Computed values

Se74Te14Ga12 glass / r2SCAN+rVV10 (remark: a learned potential made the glass) / vibrational specific heat (harmonic, T = 100 K): 0.216 kJ/(kg K) / vibrational specific heat (harmonic, T = 150 K): 0.251 kJ/(kg K) / vibrational specific heat (harmonic, T = 200 K): 0.268 kJ/(kg K) / vibrational specific heat (harmonic, T = 250 K): 0.277 kJ/(kg K) / vibrational specific heat (harmonic, T = 300 K): 0.282 kJ/(kg K) / vibrational specific heat (harmonic, T = 400 K): 0.287 kJ/(kg K)